compound, space group, case, theory, remark, "d(Fe–Fe) (most elongated Fe–Fe bond, tensile strain ε = 25%) [Å]", "d(Fe–Fe) (most elongated Fe–Fe bond, tensile strain ε = 27.5%) [Å]", "d(Fe–Fe) (most elongated Fe–Fe bond, tensile strain ε = 30%) [Å]", "d(Fe–Fe) (most elongated Fe–Fe bond, tensile strain ε = 32.5%) [Å]", "d(Fe–Fe) (most elongated Fe–Fe bond, tensile strain ε = 35%) [Å]"
Fe, Im-3m, "tensile loading in the [111] direction, uniaxial stress state", PBEsol, past the first instability in PBEsol, 3.018, 3.078, 3.139, 3.199, 3.260